[r²SCAN+rVV10] Ho₄In₃ [No. 148] (remark: 4f moments left out): maximum magnetic moment on an individual atom = 0.36 μ_B, μ_0M = 0.00 T, absolute DOS spin polarization at E_F = 0.00 %, FM stabilisation energy against the most favourable competing order = -27 meV per magnetic atom
[r2SCAN] Ti5VFe4 [P4/mmm]: maximum magnetic moment on an individual atom = 1.81 μ_B, μ_0M = 0.00 T, absolute DOS spin polarization at E_F = 0.00 %, FM stabilisation energy against the most favourable competing order = -182 meV per magnetic atom